Relaxed structures from a DFT study of Ta on Si's site at the Si core of the basal 30° Shockley partial in SiC (P63mc)

They can include metastable forms and reference structures, such as a clean host or a free molecule. Learned potentials proposed many of the starting structures, and made any amorphous part.

The defect in the dipole's cell (C448Si447Ta, charge -1, net moment 1.9 μB), relaxed in r2SCAN:
896
Lattice="19.1785 -20.1684 -0.681 18.2296 20.1684 0.7312 0 0 12.3107" pbc="T T T"
Si 11.864 0.265 0.045
Si 20.789 -2.197 0.146
C 15.389 -0.33 0.087
C 17.272 -17.957 0.192
Si 20.836 -17.332 0.195
C 20.888 -5.355 0.248
Si 19.096 -4.729 0.234
C 19.03 -2.834 0.167
C 24.435 -2.807 0.181
Si 15.484 -2.219 0.195
Si 26.234 -2.164 0.229
C 15.554 -15.434 0.287
C 20.889 -15.441 0.251
Si 19.115 -14.811 0.263
C 19.143 -12.913 0.297
C 24.504 -12.926 0.32
Si 15.587 -12.291 0.329
Si 20.927 -12.291 0.297
C 15.592 -10.404 0.328
C 20.932 -10.398 0.307
Si 17.369 -9.774 0.306
Si 22.713 -9.764 0.329
C 17.36 -7.88 0.287
C 22.703 -7.862 0.323
Si 15.58 -7.262 0.301
Si 20.915 -7.245 0.289
C 15.558 -5.376 0.273
Si 13.778 -4.757 0.312
Si 24.474 -4.704 0.281
C 13.736 -2.864 0.276
Si 10.246 -2.318 0.336
C 13.808 -12.905 0.367
C 10.257 -10.393 0.427
C 26.289 -10.402 0.389
Si 12.037 -9.776 0.377
C 12.032 -7.894 0.357
Si 10.252 -7.287 0.417
Si 26.285 -7.223 0.407
C 10.248 -5.415 0.421
C 26.281 -5.322 0.383
Si 28.073 -9.772 0.457
C 28.071 -7.862 0.485
Si 8.478 -4.785 0.495
C 8.485 -2.907 0.534
C 31.69 -5.358 0.606
Si 29.917 -4.708 0.561
C 29.99 -2.813 0.643
Si 4.999 -2.22 0.649
Si 8.664 0.249 0.59
C 3.222 -2.845 0.665
Si 31.783 -2.194 0.71
C 5.074 -0.327 0.746
C 31.891 -0.299 0.844
Si 3.326 0.315 0.775
Si 35.426 0.323 0.839
Si 30.154 0.343 0.915
C 3.426 2.204 0.872
Si 7.049 2.788 0.936
C 8.847 2.115 0.987
C 30.205 2.24 1.025
Si 33.742 2.845 0.962
C 7.091 4.686 0.998
Si 5.303 5.338 0.967
Si 7.112 7.86 1.046
Si 28.483 2.966 1.135
Si 10.696 5.296 1.124
Si 32.02 5.371 1.07
C 10.691 7.212 1.128
C 28.49 4.823 1.159
Si 26.712 5.417 1.236
C 26.709 7.295 1.23
Si 12.473 7.85 1.209
Si 28.49 7.902 1.172
C 12.468 9.75 1.22
Si 24.927 10.398 1.226
C 24.929 12.279 1.222
C 24.997 2.244 1.303
C 12.496 4.684 1.259
C 23.182 4.751 1.318
Si 16.075 5.349 1.327
Si 21.404 5.371 1.34
C 16.053 7.245 1.285
C 21.384 7.263 1.308
Si 17.828 7.875 1.305
Si 23.155 7.895 1.283
C 17.82 9.764 1.293
C 23.15 9.775 1.264
Si 14.252 10.387 1.264
Si 19.599 10.398 1.292
C 14.261 12.286 1.285
C 19.607 12.291 1.299
Si 12.481 12.917 1.254
Si 17.832 12.914 1.309
Si 23.16 12.908 1.269
C 17.859 14.803 1.341
C 23.176 14.79 1.3
Si 16.089 15.437 1.342
Si 21.412 15.431 1.336
Si 25.074 0.341 1.417
C 14.337 2.19 1.421
C 19.699 2.218 1.426
Si 12.52 2.786 1.353
Si 17.912 2.838 1.425
Si 23.221 2.863 1.365
C 17.863 4.726 1.357
C 16.142 17.332 1.405
Si 17.929 17.965 1.419
C 23.338 -0.3 1.517
Si 19.796 0.323 1.534
C 18.007 19.859 1.495
C 18.05 -0.321 1.576
Si 14.446 0.298 1.6
C 19.933 -17.958 1.72
Si 18.169 -17.328 1.739
C 16.382 -2.847 1.735
C 21.723 -2.823 1.696
Si 18.136 -2.21 1.691
Si 23.498 -2.185 1.687
C 12.658 -0.352 1.694
C 18.217 -15.439 1.796
Si 16.449 -14.808 1.826
Si 21.793 -14.817 1.8
C 21.821 -12.916 1.835
Si 18.254 -12.292 1.84
C 18.26 -10.402 1.843
Si 20.038 -9.769 1.843
C 14.693 -7.882 1.848
C 20.027 -7.873 1.829
Si 18.244 -7.254 1.82
C 18.219 -5.366 1.784
C 23.579 -5.336 1.824
Si 16.435 -4.74 1.795
Si 21.777 -4.719 1.778
C 27.215 -2.729 1.848
Si 12.822 -2.234 1.807
C 16.473 -12.913 1.859
Si 12.926 -12.278 1.915
Si 23.607 -12.295 1.857
C 12.928 -10.399 1.908
C 23.61 -10.397 1.874
Si 14.702 -9.773 1.869
Si 25.393 -9.764 1.921
C 25.386 -7.855 1.931
Si 12.912 -7.268 1.884
Si 23.596 -7.233 1.867
C 12.891 -5.381 1.867
Si 11.111 -4.759 1.943
Si 27.196 -4.663 1.921
C 11.063 -2.833 1.95
Si 9.365 -9.776 1.974
C 9.362 -7.9 1.961
Si 7.59 -7.277 2.021
Si 28.97 -7.228 2.041
C 7.598 -5.402 2.044
C 28.983 -5.322 2.063
Si 5.839 -4.75 2.104
Si 7.663 -2.258 2.115
Si 32.594 -4.724 2.169
C 5.876 -2.857 2.162
C 32.654 -2.829 2.243
Si 2.352 -2.207 2.215
Si 29.067 -2.163 2.16
C 7.826 -0.367 2.193
Si 34.447 -2.2 2.274
C 2.422 -0.314 2.292
Si 0.67 0.322 2.316
Si 6.024 0.29 2.275
Si 27.634 0.544 2.338
C 34.528 -0.306 2.368
Si 32.771 0.331 2.406
C 6.126 2.176 2.443
Si 4.343 2.821 2.429
C 29.275 -0.294 2.456
C 32.848 2.219 2.497
C 4.396 4.714 2.49
Si 9.778 2.728 2.618
Si 31.096 2.86 2.565
C 9.791 4.646 2.627
C 31.127 4.749 2.614
Si 8 5.309 2.562
C 8.009 7.223 2.59
C 27.618 2.363 2.698
Si 29.373 5.415 2.691
C 29.378 7.293 2.702
Si 9.793 7.848 2.658
C 9.79 9.754 2.685
Si 11.572 10.39 2.75
Si 25.851 2.914 2.814
C 25.826 4.788 2.791
Si 13.393 5.328 2.8
Si 24.055 5.395 2.841
C 13.376 7.229 2.763
C 24.044 7.281 2.819
Si 15.155 7.864 2.812
Si 20.494 7.884 2.845
Si 25.819 7.902 2.775
C 15.147 9.757 2.809
C 20.487 9.769 2.829
C 25.816 9.776 2.757
Si 16.928 10.393 2.83
Si 22.264 10.402 2.808
C 11.574 12.297 2.777
C 16.937 12.289 2.843
C 22.27 12.289 2.81
Si 15.159 12.914 2.834
Si 20.498 12.915 2.839
C 11.605 2.136 2.894
C 22.351 2.229 2.923
Si 15.234 2.824 2.949
Si 20.572 2.848 2.948
C 15.189 4.713 2.867
C 20.525 4.736 2.891
Si 18.744 5.361 2.889
C 18.721 7.254 2.85
C 15.188 14.804 2.867
C 20.521 14.8 2.87
Si 18.754 15.436 2.889
C 18.801 17.329 2.946
C 26.048 -0.252 2.975
Si 22.44 0.334 3.038
C 17.032 2.207 2.973
C 15.396 -0.334 3.131
C 20.692 -0.31 3.089
Si 17.14 0.311 3.088
C 19.042 -2.834 3.24
Si 20.807 -2.199 3.213
C 17.273 -17.956 3.269
Si 20.837 -17.333 3.271
C 20.89 -15.441 3.329
Si 19.115 -14.811 3.34
C 15.558 -5.377 3.348
C 20.891 -5.354 3.324
Si 19.099 -4.729 3.31
C 13.735 -2.868 3.333
C 24.444 -2.788 3.263
Si 15.481 -2.223 3.259
Si 26.235 -2.118 3.289
Si 11.787 0.255 3.294
C 15.555 -15.434 3.364
C 13.808 -12.904 3.444
C 19.143 -12.913 3.374
C 24.502 -12.923 3.398
Si 15.588 -12.29 3.405
Si 20.927 -12.291 3.375
C 15.592 -10.404 3.402
C 20.932 -10.398 3.384
Si 17.369 -9.774 3.382
Si 22.713 -9.765 3.406
C 12.032 -7.894 3.434
C 17.359 -7.881 3.363
C 22.703 -7.863 3.4
Si 15.58 -7.263 3.378
Si 20.915 -7.245 3.366
C 26.283 -5.303 3.447
Si 13.778 -4.759 3.385
Si 24.478 -4.691 3.36
C 10.257 -10.391 3.505
C 26.289 -10.404 3.468
Si 12.037 -9.776 3.453
Si 28.072 -9.769 3.534
Si 10.252 -7.288 3.485
Si 26.285 -7.214 3.477
C 10.246 -5.417 3.491
C 28.069 -7.856 3.562
Si 8.475 -4.791 3.583
Si 29.901 -4.701 3.637
C 8.472 -2.918 3.644
Si 10.225 -2.316 3.597
C 31.68 -5.352 3.682
C 3.223 -2.845 3.737
C 29.946 -2.805 3.709
Si 5 -2.22 3.718
Si 31.761 -2.187 3.783
C 5.083 -0.326 3.789
Si 3.329 0.315 3.832
Si 8.591 0.264 3.839
C 31.865 -0.294 3.936
Si 35.429 0.324 3.917
C 3.429 2.203 3.947
Si 30.107 0.352 4.006
Si 7.034 2.804 4.022
Si 33.743 2.846 4.039
Si 5.299 5.342 4.045
C 8.812 2.139 4.084
C 30.205 2.24 4.108
C 7.083 4.697 4.077
Si 32.021 5.372 4.147
Si 7.112 7.859 4.124
C 10.215 -0.507 4.158
Si 28.475 2.927 4.221
C 28.486 4.802 4.24
Si 10.698 5.297 4.198
C 10.692 7.212 4.205
Si 28.489 7.905 4.249
C 12.502 4.688 4.33
Si 26.714 5.415 4.312
C 26.71 7.295 4.306
Si 12.473 7.851 4.287
C 12.467 9.752 4.298
C 23.151 9.776 4.342
Si 14.251 10.389 4.342
Si 24.928 10.399 4.303
C 24.93 12.281 4.298
Si 12.477 12.922 4.331
Si 23.16 12.909 4.344
C 24.993 2.264 4.377
Si 12.533 2.796 4.424
Si 23.219 2.868 4.439
C 17.861 4.725 4.435
C 23.179 4.755 4.395
Si 16.073 5.347 4.405
Si 21.402 5.374 4.417
C 16.052 7.244 4.363
C 21.384 7.265 4.386
Si 17.828 7.875 4.382
Si 23.154 7.897 4.359
C 17.82 9.764 4.37
Si 19.598 10.398 4.369
C 14.257 12.289 4.362
C 19.607 12.291 4.377
Si 17.832 12.914 4.387
C 17.86 14.802 4.419
C 23.176 14.791 4.373
Si 16.09 15.437 4.42
Si 21.413 15.432 4.412
Si 25.105 0.374 4.478
C 14.353 2.191 4.493
C 19.696 2.216 4.502
Si 17.909 2.836 4.503
C 16.147 17.331 4.482
Si 17.932 17.965 4.496
C 23.354 -0.287 4.579
Si 19.786 0.321 4.609
C 18.008 19.859 4.574
C 18.031 -0.32 4.652
Si 14.531 0.298 4.662
C 19.936 -17.959 4.797
Si 18.17 -17.329 4.817
C 16.372 -2.843 4.81
C 21.724 -2.819 4.77
Si 18.13 -2.209 4.762
Si 23.497 -2.172 4.758
C 12.843 -0.367 4.75
C 18.218 -15.439 4.874
Si 16.449 -14.808 4.904
Si 21.79 -14.812 4.879
C 16.473 -12.912 4.937
C 21.82 -12.913 4.913
Si 18.254 -12.292 4.918
Si 23.607 -12.295 4.935
C 18.259 -10.402 4.921
Si 14.707 -9.779 4.947
Si 20.038 -9.769 4.92
C 14.703 -7.895 4.926
C 20.026 -7.872 4.905
Si 18.243 -7.254 4.896
Si 23.596 -7.23 4.942
C 12.925 -5.42 4.945
C 18.216 -5.365 4.859
C 23.579 -5.333 4.898
Si 16.43 -4.739 4.872
Si 21.779 -4.716 4.854
C 27.197 -2.728 4.896
Si 12.868 -2.261 4.881
Si 12.927 -12.277 4.992
C 12.928 -10.397 4.985
C 23.61 -10.396 4.952
Si 25.394 -9.761 4.997
C 9.365 -7.892 5.04
C 25.387 -7.848 5.005
Si 12.929 -7.288 4.962
Si 11.151 -4.838 5.018
Si 27.189 -4.655 4.992
C 11.163 -3.009 5.019
Si 9.367 -9.772 5.053
Si 7.589 -7.278 5.1
Si 28.967 -7.224 5.119
C 7.59 -5.406 5.124
C 28.977 -5.319 5.141
Si 5.829 -4.756 5.182
Si 32.593 -4.724 5.242
C 5.844 -2.87 5.241
Si 7.6 -2.25 5.197
Si 29.032 -2.148 5.235
C 32.655 -2.83 5.307
Si 2.358 -2.207 5.293
Si 34.447 -2.2 5.345
C 7.613 -0.358 5.293
C 2.441 -0.313 5.368
C 34.533 -0.306 5.442
Si 0.678 0.321 5.393
Si 5.927 0.306 5.366
C 29.166 -0.263 5.517
Si 32.78 0.334 5.473
C 6.101 2.189 5.523
Si 4.333 2.832 5.509
C 32.851 2.221 5.573
Si 31.1 2.865 5.638
C 4.39 4.722 5.568
Si 8.002 5.31 5.639
Si 9.797 2.741 5.685
C 9.797 4.654 5.704
C 31.128 4.752 5.69
C 8.01 7.223 5.669
Si 9.794 7.849 5.735
C 27.587 2.376 5.77
Si 29.374 5.419 5.759
C 13.375 7.228 5.842
C 29.379 7.296 5.776
C 9.789 9.755 5.762
C 25.817 9.778 5.834
Si 11.571 10.392 5.827
C 10.242 -0.516 5.898
Si 25.833 2.938 5.885
C 15.188 4.712 5.948
C 25.821 4.804 5.869
Si 13.391 5.325 5.881
Si 24.049 5.403 5.918
C 18.721 7.255 5.927
C 24.042 7.286 5.896
Si 15.154 7.864 5.89
Si 20.494 7.885 5.922
Si 25.819 7.903 5.851
C 15.146 9.757 5.886
C 20.487 9.77 5.906
Si 16.928 10.393 5.907
Si 22.264 10.402 5.886
C 11.572 12.3 5.855
C 16.936 12.289 5.921
C 22.271 12.291 5.887
Si 15.158 12.914 5.91
Si 20.499 12.915 5.916
C 15.187 14.804 5.943
C 20.522 14.801 5.947
C 25.942 -0.275 6.024
C 11.636 2.154 5.954
C 22.349 2.234 5.998
Si 15.231 2.823 6.029
Si 20.571 2.849 6.024
C 20.524 4.738 5.968
Si 18.743 5.361 5.965
Si 18.756 15.437 5.966
C 18.805 17.33 6.025
Si 22.44 0.34 6.102
Si 27.59 0.556 6.126
C 17.03 2.206 6.055
C 15.389 -0.33 6.242
C 20.691 -0.309 6.158
Si 11.864 0.265 6.201
Si 17.138 0.312 6.185
C 17.272 -17.956 6.347
C 19.032 -2.834 6.309
C 24.423 -2.797 6.343
Si 15.484 -2.219 6.348
Si 20.792 -2.198 6.28
Si 26.2 -2.125 6.336
Si 20.836 -17.332 6.351
C 15.554 -15.434 6.443
C 20.889 -15.441 6.407
Si 19.115 -14.811 6.418
C 17.359 -7.88 6.442
Si 20.915 -7.245 6.441
C 15.558 -5.376 6.428
C 20.889 -5.354 6.398
Si 19.097 -4.729 6.384
Si 24.47 -4.695 6.439
C 13.736 -2.864 6.431
C 13.807 -12.904 6.522
C 19.143 -12.913 6.452
C 24.504 -12.925 6.476
Si 15.587 -12.291 6.484
Si 20.927 -12.291 6.453
C 15.592 -10.404 6.483
C 20.932 -10.398 6.462
C 26.289 -10.4 6.546
Si 12.037 -9.776 6.532
Si 17.369 -9.774 6.461
Si 22.713 -9.763 6.483
C 12.032 -7.894 6.512
C 22.703 -7.862 6.476
Si 15.58 -7.262 6.456
C 26.276 -5.301 6.519
Si 13.778 -4.757 6.468
Si 10.246 -2.318 6.491
C 10.257 -10.392 6.582
Si 28.072 -9.767 6.611
C 28.068 -7.854 6.639
Si 10.252 -7.287 6.573
Si 26.284 -7.211 6.553
C 10.248 -5.415 6.577
Si 8.478 -4.785 6.65
Si 29.908 -4.697 6.707
C 8.485 -2.907 6.689
Si 8.664 0.249 6.745
C 31.683 -5.353 6.758
C 3.222 -2.845 6.821
C 29.978 -2.802 6.759
Si 4.999 -2.22 6.804
Si 31.779 -2.19 6.847
C 5.074 -0.327 6.902
Si 3.326 0.315 6.931
C 31.886 -0.296 6.995
Si 35.426 0.324 6.994
C 3.426 2.204 7.028
Si 30.149 0.35 7.065
C 8.847 2.116 7.143
Si 7.048 2.788 7.091
Si 33.742 2.845 7.117
Si 5.303 5.338 7.123
C 30.203 2.245 7.178
C 7.091 4.686 7.153
Si 32.02 5.372 7.225
Si 7.112 7.861 7.202
Si 28.482 2.975 7.289
C 28.49 4.83 7.314
Si 10.696 5.296 7.279
C 10.691 7.212 7.284
Si 28.489 7.902 7.327
C 24.982 2.279 7.445
C 12.496 4.684 7.414
Si 26.71 5.42 7.391
C 16.053 7.245 7.44
C 26.709 7.297 7.385
Si 12.473 7.852 7.364
Si 23.154 7.897 7.438
C 12.467 9.752 7.374
C 17.82 9.764 7.448
C 23.15 9.776 7.42
Si 14.251 10.388 7.419
Si 19.598 10.399 7.447
Si 24.928 10.398 7.382
C 14.258 12.288 7.44
C 24.93 12.279 7.377
Si 12.478 12.922 7.408
Si 23.16 12.908 7.424
Si 25.044 0.39 7.545
Si 12.52 2.786 7.508
Si 23.212 2.877 7.515
C 17.863 4.726 7.512
C 23.175 4.761 7.472
Si 16.075 5.349 7.483
Si 21.399 5.376 7.495
C 21.382 7.267 7.464
Si 17.828 7.876 7.46
C 19.607 12.291 7.454
Si 17.831 12.915 7.464
C 17.858 14.803 7.496
C 23.176 14.79 7.455
Si 16.088 15.438 7.497
Si 21.412 15.431 7.492
C 14.337 2.189 7.576
C 19.7 2.217 7.58
Si 17.913 2.837 7.58
C 16.141 17.332 7.558
Si 17.929 17.965 7.573
C 18.05 -0.321 7.728
C 23.321 -0.289 7.665
Si 19.797 0.322 7.686
C 18.006 19.859 7.65
C 21.687 -2.82 7.835
Si 18.138 -2.21 7.84
Si 23.448 -2.177 7.826
C 12.659 -0.352 7.849
Si 14.447 0.298 7.755
C 19.933 -17.958 7.875
Si 18.168 -17.328 7.895
C 18.22 -5.365 7.937
Si 16.436 -4.74 7.949
Si 21.77 -4.715 7.929
C 16.384 -2.847 7.888
C 27.304 -2.748 7.878
C 18.217 -15.439 7.951
Si 16.449 -14.808 7.982
Si 21.794 -14.816 7.956
C 16.473 -12.913 8.015
C 21.822 -12.914 7.99
Si 18.254 -12.292 7.995
Si 23.608 -12.293 8.012
C 18.26 -10.401 7.999
C 23.611 -10.393 8.029
Si 14.703 -9.773 8.025
Si 20.038 -9.768 7.998
C 14.693 -7.882 8.004
C 20.028 -7.871 7.983
Si 12.912 -7.268 8.039
Si 18.245 -7.253 7.974
Si 23.593 -7.232 8.018
C 12.891 -5.381 8.023
C 23.573 -5.339 7.972
Si 27.208 -4.656 8.046
Si 12.823 -2.234 7.963
Si 12.926 -12.278 8.071
C 12.928 -10.399 8.063
Si 9.365 -9.776 8.13
Si 25.395 -9.756 8.076
C 9.362 -7.9 8.117
C 25.388 -7.84 8.085
Si 11.111 -4.759 8.099
C 11.064 -2.833 8.105
Si 7.59 -7.277 8.177
Si 28.972 -7.224 8.196
C 7.598 -5.402 8.2
C 28.989 -5.321 8.217
Si 5.839 -4.75 8.259
Si 32.592 -4.724 8.321
C 5.876 -2.857 8.317
Si 7.664 -2.258 8.271
Si 29.115 -2.15 8.304
C 7.825 -0.367 8.349
C 32.647 -2.827 8.389
Si 2.351 -2.207 8.37
Si 34.443 -2.2 8.425
C 2.422 -0.314 8.447
Si 6.024 0.29 8.43
C 34.527 -0.307 8.522
Si 0.669 0.322 8.471
Si 27.633 0.562 8.475
C 29.276 -0.284 8.614
Si 32.769 0.331 8.56
C 6.126 2.176 8.598
Si 4.343 2.821 8.584
C 4.396 4.715 8.645
C 32.847 2.219 8.652
Si 31.095 2.86 8.721
Si 8 5.31 8.717
C 8.01 7.223 8.746
Si 9.778 2.728 8.773
C 9.791 4.647 8.782
C 31.126 4.75 8.77
Si 29.372 5.416 8.847
Si 9.793 7.85 8.813
C 9.789 9.757 8.84
C 27.619 2.376 8.851
C 25.824 4.791 8.948
C 13.376 7.229 8.918
C 29.378 7.294 8.858
Si 25.819 7.902 8.931
C 25.816 9.776 8.913
Si 11.572 10.391 8.905
C 11.575 12.298 8.933
C 11.605 2.136 9.05
Si 25.846 2.916 8.967
C 15.189 4.713 9.022
C 20.523 4.738 9.046
Si 13.394 5.328 8.955
Si 18.743 5.361 9.044
Si 24.052 5.397 8.996
C 18.72 7.255 9.005
C 24.043 7.282 8.974
Si 15.155 7.865 8.967
Si 20.493 7.885 9.001
C 15.147 9.757 8.963
C 20.487 9.77 8.985
Si 16.928 10.393 8.985
Si 22.263 10.402 8.964
C 16.937 12.289 8.998
C 22.27 12.289 8.965
Si 15.158 12.914 8.988
Si 20.498 12.915 8.994
C 15.187 14.805 9.02
C 20.52 14.8 9.025
Si 18.754 15.436 9.044
C 26.001 -0.153 9.071
C 17.033 2.206 9.129
C 22.35 2.235 9.079
Si 15.235 2.824 9.104
Si 20.571 2.85 9.104
C 18.8 17.329 9.102
C 20.687 -0.309 9.245
Si 17.143 0.311 9.243
Si 22.433 0.34 9.193
C 15.398 -0.335 9.286
C 17.272 -17.956 9.425
Si 20.837 -17.332 9.426
C 19.033 -2.833 9.395
C 24.26 -2.813 9.413
Si 15.484 -2.223 9.414
Si 20.794 -2.198 9.369
Si 11.788 0.255 9.45
C 15.554 -15.434 9.52
C 20.89 -15.441 9.484
Si 19.115 -14.811 9.495
C 19.144 -12.913 9.53
Si 20.927 -12.291 9.53
C 20.932 -10.397 9.54
Si 17.369 -9.773 9.538
C 17.36 -7.879 9.519
Si 15.581 -7.262 9.533
Si 20.915 -7.243 9.521
C 15.559 -5.377 9.503
C 20.89 -5.351 9.479
Si 13.779 -4.759 9.54
Si 19.097 -4.728 9.465
Si 24.445 -4.689 9.513
C 13.737 -2.868 9.488
Ta 26.245 -2.17 9.51
C 13.808 -12.905 9.599
C 24.502 -12.922 9.553
Si 15.588 -12.29 9.56
C 15.592 -10.404 9.558
C 26.289 -10.401 9.623
Si 12.037 -9.777 9.608
Si 22.713 -9.763 9.561
C 12.032 -7.894 9.59
C 22.703 -7.862 9.555
Si 10.252 -7.288 9.641
Si 26.286 -7.197 9.634
C 10.246 -5.417 9.647
C 26.288 -5.256 9.607
C 10.257 -10.391 9.661
Si 28.071 -9.766 9.689
C 28.068 -7.85 9.717
Si 8.475 -4.791 9.739
C 31.685 -5.356 9.837
Si 29.908 -4.706 9.793
C 8.473 -2.918 9.8
Si 10.226 -2.316 9.752
C 3.222 -2.845 9.892
C 29.965 -2.808 9.868
Si 5 -2.219 9.873
Si 31.77 -2.189 9.94
C 5.083 -0.326 9.945
Si 3.329 0.315 9.988
Si 8.591 0.264 9.994
C 31.868 -0.295 10.092
Si 35.428 0.324 10.072
C 3.429 2.203 10.102
Si 30.111 0.352 10.165
C 8.812 2.139 10.239
Si 7.034 2.804 10.177
Si 33.742 2.845 10.194
C 7.083 4.697 10.232
Si 5.3 5.343 10.201
C 10.216 -0.507 10.313
C 30.206 2.239 10.264
Si 32.021 5.372 10.303
Si 7.112 7.861 10.279
Si 28.476 2.926 10.378
C 28.486 4.801 10.397
Si 10.698 5.297 10.353
C 10.692 7.212 10.359
Si 12.474 7.85 10.441
Si 28.489 7.904 10.405
C 24.989 2.268 10.54
C 12.502 4.688 10.485
Si 26.713 5.412 10.469
C 16.052 7.244 10.518
C 21.383 7.265 10.541
C 26.71 7.293 10.463
Si 17.828 7.875 10.538
Si 23.154 7.896 10.515
C 12.469 9.75 10.451
C 17.82 9.764 10.526
C 23.15 9.776 10.497
Si 14.252 10.387 10.496
Si 19.598 10.398 10.525
Si 24.928 10.399 10.459
C 14.26 12.287 10.517
C 19.607 12.291 10.532
C 24.93 12.28 10.454
Si 12.48 12.919 10.486
Si 17.832 12.914 10.542
Si 23.16 12.909 10.5
C 23.176 14.791 10.528
Si 25.092 0.376 10.636
C 14.354 2.191 10.648
Si 12.534 2.796 10.579
Si 23.217 2.869 10.598
C 17.862 4.725 10.591
C 23.178 4.756 10.551
Si 16.074 5.347 10.561
Si 21.402 5.374 10.573
C 17.859 14.803 10.574
Si 16.089 15.437 10.575
Si 21.412 15.432 10.567
C 16.142 17.331 10.636
C 23.343 -0.283 10.741
C 19.698 2.217 10.659
Si 17.91 2.836 10.659
Si 17.929 17.965 10.651
C 18.007 19.859 10.729
C 18.033 -0.32 10.811
Si 14.532 0.297 10.817
Si 19.788 0.321 10.769
C 21.683 -2.819 10.946
Si 18.131 -2.209 10.922
Si 23.444 -2.172 10.933
C 12.844 -0.368 10.905
C 19.936 -17.96 10.952
Si 18.17 -17.33 10.972
C 18.218 -15.439 11.029
Si 21.79 -14.812 11.034
C 18.217 -5.364 11.016
Si 16.431 -4.738 11.028
Si 21.77 -4.714 11.015
C 16.373 -2.843 10.968
Si 12.869 -2.261 11.037
Si 16.449 -14.808 11.06
C 16.473 -12.912 11.092
C 21.82 -12.912 11.068
Si 12.927 -12.277 11.148
Si 18.254 -12.292 11.073
Si 23.608 -12.294 11.09
C 12.928 -10.398 11.141
C 18.259 -10.401 11.076
C 23.611 -10.394 11.107
Si 14.707 -9.779 11.102
Si 20.038 -9.769 11.075
C 14.704 -7.895 11.081
C 20.027 -7.871 11.061
Si 12.929 -7.288 11.117
Si 18.243 -7.253 11.052
Si 23.593 -7.232 11.098
C 12.925 -5.42 11.1
C 23.572 -5.339 11.057
Si 9.366 -9.773 11.208
Si 25.394 -9.758 11.151
C 9.365 -7.892 11.195
C 25.388 -7.842 11.159
Si 11.151 -4.838 11.173
Si 27.232 -4.696 11.195
C 11.164 -3.009 11.175
C 27.339 -2.83 11.215
Si 7.588 -7.279 11.255
Si 28.981 -7.24 11.277
C 7.59 -5.406 11.28
C 29.006 -5.35 11.301
Si 5.829 -4.756 11.338
Si 32.595 -4.726 11.399
C 5.844 -2.87 11.396
Si 2.358 -2.207 11.448
Si 7.6 -2.25 11.352
Si 29.087 -2.168 11.434
C 7.613 -0.358 11.448
C 32.654 -2.832 11.47
Si 34.446 -2.201 11.503
C 2.44 -0.313 11.523
Si 0.678 0.32 11.548
Si 5.927 0.306 11.521
C 34.534 -0.307 11.598
Si 32.781 0.331 11.63
C 29.18 -0.273 11.68
C 6.101 2.189 11.678
C 32.851 2.22 11.729
Si 4.333 2.833 11.664
C 4.39 4.722 11.723
Si 9.797 2.741 11.84
Si 31.099 2.862 11.795
C 31.128 4.751 11.847
Si 8.002 5.31 11.794
C 8.01 7.223 11.823
C 27.591 2.362 11.926
C 9.797 4.654 11.859
Si 29.374 5.417 11.916
C 29.379 7.294 11.933
Si 9.794 7.848 11.89
C 9.79 9.755 11.917
Si 25.838 2.926 12.047
C 25.822 4.795 12.028
Si 13.391 5.325 12.036
C 13.375 7.227 11.997
Si 15.154 7.863 12.045
Si 25.819 7.902 12.007
C 15.146 9.756 12.041
C 25.817 9.778 11.99
Si 11.575 10.386 11.982
Si 22.264 10.402 12.041
C 11.581 12.289 12.01
C 22.271 12.291 12.043
C 10.242 -0.516 12.053
C 11.636 2.154 12.109
C 15.188 4.712 12.103
C 20.525 4.737 12.124
Si 18.744 5.361 12.121
Si 24.052 5.398 12.074
C 18.721 7.255 12.083
C 24.043 7.283 12.052
Si 20.494 7.884 12.078
C 20.488 9.769 12.062
Si 16.928 10.393 12.063
C 16.937 12.288 12.076
Si 15.159 12.913 12.066
Si 20.499 12.915 12.072
C 15.189 14.803 12.099
C 20.522 14.801 12.103
Si 18.755 15.436 12.122
C 25.959 -0.312 12.167
C 17.03 2.206 12.211
C 22.352 2.232 12.159
Si 15.231 2.823 12.185
Si 20.572 2.849 12.183
C 18.803 17.33 12.179
C 20.694 -0.308 12.323
Si 17.138 0.312 12.342
Si 22.444 0.339 12.267
Si 27.597 0.539 12.284
